RbMgCuC4 [I-4m2] by r2SCAN => calculated E_g (direct) 2.51 eV
LuHg2F7 [Fd-3m] by r2SCAN => calculated E_g (direct) 2.09 eV
NaAlTe2 [I-42d] by HSE06 => calculated E_g (direct) 3.09 eV
TiSeS2 [P21/m] by HSE06 => calculated E_g (direct) 1.11 eV, density 3.74 g/cm³, decomposition energy ΔE_d (compound minus competing phases) 54 meV per atom
KInTe2 [I4/mcm] by HSE06 => calculated E_g (direct) 2.02 eV
La2CCl2 [P-3m1] by HSE06 => calculated E_g (direct) 1.13 eV
MgAl2H8 [P1] by HSE06 => calculated E_g (direct) 3.89 eV
Tl2CaF4 [Pbam] by HSE06 => calculated E_g (direct) 3.30 eV
VF4 [Cmce] by r2SCAN+U+rVV10 => calculated E_g (direct) 2.09 eV
RbPbBr3 [Pnma] by HSE06 => calculated E_g (direct) 4.28 eV
CsBiO2 [C2/c] by r2SCANh => calculated E_g (direct) 3.39 eV, density 6.37 g/cm³
TlI [P63/mmc] by HSE06 => calculated E_g (direct) 2.67 eV; vs experiment: TlI (Cmcm): band gap 2.79 eV
RbAcS2 [P63/mmc] by HSE06 => calculated E_g (direct) 3.93 eV, density 4.73 g/cm³
In2Te3 [Imm2] by HSEsol => calculated E_g (direct) 0.94 eV, density 5.78 g/cm³, decomposition energy ΔE_d (compound minus competing phases) 9 meV per atom; vs experiment: In2Te3 (F-43m): smallest direct gap 1.14 eV (298 K); In2Te3 (sphalerite, F-43m): density 5.8 g/cm³ (high-temperature form)
CaSc2O4 [Cmcm] by PBE => calculated E_g (direct) 3.02 eV
BaLa2MnTe5 [I4/mcm] by PBE => calculated E_g (direct) 0.36 eV
Cs3KHgSe3 [P-62c] by HSE06 => calculated E_g (direct) 2.55 eV
K2(N3)Br [P4/mbm] by HSE06 => calculated E_g (direct) 5.06 eV
NaOH·3H2O [Pc] by r2SCAN => calculated E_g (direct) 5.15 eV
Ni2FeOF5 [I41md] by r2SCAN+U => calculated E_g (direct) 2.42 eV
AsCl3 [P212121] by HSE06 => calculated E_g (direct) 5.33 eV
RbScInSe3 [C2/m] by HSE06 => calculated E_g (direct) 2.34 eV, density 3.86 g/cm³
Rb2AgAuBr6 [C2/m] by HSEsol => calculated E_g (direct) 1.59 eV, bandgap calculated with spin–orbit coupling (SOC) 1.54 eV, density 4.80 g/cm³, decomposition energy ΔE_d (compound minus competing phases) 1 meV per atom
NaMgP [P63/mmc] by HSE06 => calculated E_g (direct) 1.95 eV